Simulation summary

1. ZrSiS₄ (space group No. 141), pressure: 4 GPa: PET-OMat-S (machine-learned potential) average volume per atom 20.6 Å³ per atom
2. cubic AlPt₃: DFT (r2SCAN) DOS within ~0.2 eV of EF 0.652 states/eV per atom, Fermi-surface average of vF 3.997 10⁵ m/s
3. VNb₃O₁₀ (space group No. 1), biaxial ε∥ = -1.6%, (001) plane: DFT (r2SCAN) ΔE vs. the undeformed cell 4.859 meV per atom, mean biaxial stress (tension positive) -3.934 GPa
4. CS14 (space group R-3m): HSE06+D3(BJ) lowest zone-centre optic mode frequency (negative when imaginary) 34.84 cm^-1
5. AlAg₂ (space group No. 65), uniaxially strained by +1% along [010], zero transverse strain: DFT-PBEsol DOS within ~0.2 eV of EF 0.261 states/eV per atom
6. Cu₄CdBaO₆ (space group No. 25): SevenNet-0 (machine-learned potential) GH 29.14 GPa, modulus of elasticity (Hill average) 76.72 GPa, Voigt-Reuss-Hill Poisson ratio ν_VRH 0.316, polycrystalline P-wave velocity 4.276 km/s, polycrystalline shear wave velocity 2.216 km/s, Debye temperature (elastic) 306.5 K
7. Cu₃SrSi₄O₁₂ (space group No. 204): B3PW91 calculated bandgap 4.02 eV
8. Co₅MnSb (space group No. 123): PBEsol+SOC magnetic moment per atom 0.03 μB per atom
9. Sr3Cr2S8 (space group R-3m): HLE17 DOS within ~0.4 eV of EF 0.395 states/eV per atom, spin polarization around the Fermi energy 93.14 %, largest on-site spin moment 1.956 μ_B
10. InSeBr (space group P63mc): PBEsol+D3 (remark: doubtful: the cell is unstable against strain in DFT) GH 15.24 GPa, modulus of elasticity (Hill average) 39.62 GPa, C11 72.64 GPa, C12 34.16 GPa, C13 17.50 GPa, C33 37.53 GPa
11. Zr₂Hf₂S₇Se (space group No. 156), under uniaxial strain of +1% in the [0001] direction: HSE06+D3 mean transverse strain ε_trans -0.024 %
12. Sc₆S₂Se₂Te₅ (space group No. 12), pressure: 1.5 GPa: rev-vdW-DF2 average volume per atom 25.7 Å³ per atom